Computed values

formula & symmetry & method & ΔHf [eV per atom] \\
\hline
MgSnTe & F-43m & GGA-PBEsol & 0.07 \\